DFT results

According to DFT-PBEsol, Al4Pt2Ru (space group C2/m) has an average distance from the Ru site to its 6 nearest neighbors of 2.503 Å.

At the DFT-r2SCAN level, NiPd2RuSi4 (space group Pm) shows an average distance from the Ru site to its 6 nearest neighbors of 2.450 Å.